DFT results

HgGaAlTe3Se (P1) by PBEsol → directionally averaged hole effective mass (harmonic mean) 0.196 m0, G_Hill 17.93 GPa, Young's modulus E in the Hill approximation 45.25 GPa, highest Gamma-point phonon wavenumber of the calculated cell 334.0 cm-1, νH 0.262, polycrystalline longitudinal elastic wave velocity vl 3.039 km/s
NaAgPtBr6 (P312) by PBEsol (remark: doubtful) → directionally averaged hole effective mass (harmonic mean) 1.478 m0
CsGaGeSeS3 (P1) by LDA (remark: doubtful) → directionally averaged hole effective mass (harmonic mean) 1.438 m0
Hf4N4SO (Cmmm) by LDA (remark: doubtful) → directionally averaged hole effective mass (harmonic mean) 0.600 m0
Ga5P4Sb (Imm2) by rev-vdW-DF2 → directionally averaged hole effective mass (harmonic mean) 0.274 m0
Cs2Rb6Te3Se (Fmm2) by N12 → directionally averaged hole effective mass (harmonic mean) 2.289 m0, G_Hill 5.25 GPa, Young's modulus E in the Hill approximation 13.62 GPa, highest Gamma-point phonon wavenumber of the calculated cell 85.11 cm-1, CsRb3Te2–CsRb3Se2 mixing energy (P-4m2 endmembers as reference) 4.364 meV/atom, νH 0.297
K2TeCl4I2 (I4/m) by r²SCAN → directionally averaged hole effective mass (harmonic mean) 1.513 m0
SrMg2AsP (P-3m1), 2 + 2 superlattice by GLLB-SC → directionally averaged hole effective mass (harmonic mean) 0.404 m0
CaThF6 (Fm-3m) by r²SCAN (remark: doubtful) → directionally averaged hole effective mass (harmonic mean) 2.015 m0
Be2Zn3STe4 (R3m) by r²SCAN → directionally averaged hole effective mass (harmonic mean) 0.297 m0
AgMg2GaO4 (I-42m) by r²SCAN → directionally averaged hole effective mass (harmonic mean) 2.317 m0
Zr2Pt2GaAs (I-42d) by r²SCAN → directionally averaged hole effective mass (harmonic mean) 0.517 m0
In2AlPSb2 (Cm) by r²SCAN → directionally averaged hole effective mass (harmonic mean) 0.126 m0
ScSb2O4Cl (P4/mmm) by r²SCAN → directionally averaged hole effective mass (harmonic mean) 0.739 m0
MgCdZn2Te4 (Amm2) by PBEsol → directionally averaged hole effective mass (harmonic mean) 0.276 m0
Cd2Hg2ZnS5 (I-4m2) by r²SCAN+rVV10 → directionally averaged hole effective mass (harmonic mean) 0.246 m0
SiGe5N8 (Cc) by LDA (remark: doubtful) → directionally averaged hole effective mass (harmonic mean) 1.494 m0
Ga5P2As2Sb (Imm2) by r²SCAN → directionally averaged hole effective mass (harmonic mean) 0.260 m0
Hf2ZrS4Se2 (P3m1) by vdW-DF-cx → directionally averaged hole effective mass (harmonic mean) 0.289 m0
KInCl4 (I-4) by LDA → directionally averaged hole effective mass (harmonic mean) 1.237 m0
CaGeTe2 (R-3m) by mBJ → directionally averaged hole effective mass (harmonic mean) 0.581 m0
InGa2Al2As5 (R3m) by PBEsol → directionally averaged hole effective mass (harmonic mean) 0.119 m0, G_Hill 37.35 GPa, Young's modulus E in the Hill approximation 94.46 GPa, elastic stiffness coefficient c11 122.5 GPa, elastic stiffness coefficient c12 41.20 GPa
ZnCd3SSe2Te (P1) by r²SCAN → directionally averaged hole effective mass (harmonic mean) 0.272 m0, G_Hill 18.00 GPa, Young's modulus E in the Hill approximation 48.54 GPa, highest Gamma-point phonon wavenumber of the calculated cell 275.0 cm-1, Zn4SSe2Te–Cd4SSe2Te mixing energy (I-4 endmembers as reference) 4.341 meV/atom, νH 0.348
Cd2HfO4 (C2/m) by rSCAN → directionally averaged hole effective mass (harmonic mean) 1.554 m0
MgNb2O2F8 (C2/m) by LDA+U → directionally averaged hole effective mass (harmonic mean) 4.059 m0
Al2STeSe (Cc) by r²SCAN (remark: doubtful) → directionally averaged hole effective mass (harmonic mean) 1.395 m0
MgZn5S2Se4 (Cm) by TASK → directionally averaged hole effective mass (harmonic mean) 0.485 m0
Ag2SbAlTe4 (I-4) by PBEsol → directionally averaged hole effective mass (harmonic mean) 0.410 m0
Li2LaLuTe4 (P2/m) by LDA → directionally averaged hole effective mass (harmonic mean) 0.526 m0
NbVMoO8 (Cm) by PBEsol → directionally averaged hole effective mass (harmonic mean) 2.150 m0, highest Gamma-point phonon wavenumber of the calculated cell 954.1 cm-1
AsOBr (P4/nmm) by rev-vdW-DF2 → directionally averaged hole effective mass (harmonic mean) 0.650 m0
CaZn3O4 (R-3m) by LMBJ (remark: doubtful) → directionally averaged hole effective mass (harmonic mean) 1.173 m0